Ge-site-doped SiGe (F-43m) with 7.3×10²⁰ O atoms per cm³ (3.12% of that sublattice), ordered alloy, periodic array of neutral dopants, at the undoped r2SCAN lattice, site symmetry mm2, no spin-orbit coupling by HSE06 on r2SCAN geometries (remark: not checked against measurements) => conduction band velocity renormalization v/v_undoped at the nominal Fermi level for one electron per dopant (corrected for Brillouin-zone folding) 0.95, fraction of spectral weight remaining in the unfolded conduction band at the one-electron-per-dopant filling level 76 %, fraction of conduction-band weight on oxygen at the level one electron per dopant would fill to 1.7 %, host CB weight on the substitution site before doping (at E_F for one electron per dopant) 1.7 %
ZnTe (F-43m) with P on 3.12% of the Te sites (5.6×10²⁰ cm⁻³), periodic array of neutral dopants, at the undoped r2SCAN+rVV10 lattice, no spin-orbit coupling by TASK on r2SCAN geometries (remark: not checked against measurements) => Fermi-surface band velocity as a fraction of the undoped band's, corrected for folding by the dopant superlattice 0.98, unfolded spectral weight at the Fermi wave vector k_F 97 %, P-projected weight of the band at E_F 3.3 %, fraction of the band on the replaced host atom prior to doping, at the Fermi surface 2.6 %